LDA run on NiTe5 (space group Cmmm) finished: formation energy = 0.09 eV/atom